* ErRu4ScZr2 (101) surface [P4mm, #99]: DFT (r2SCAN) γ_surf 2.35 J/m^2
* YCuSi2 [Cmcm], (150) surface: r²SCAN+rVV10 γ_surf 1.30 J/m^2